Computed values

crystal  symmetry  functional  formation energy [eV/atom]
tungsten trisulphide  Imma  PBEsol  -0.30